Calculated properties

NbAg in Pm-3m by r²SCAN-L => energy of mixing from Nb and Ag in the Im-3m structure 564.0 meV/atom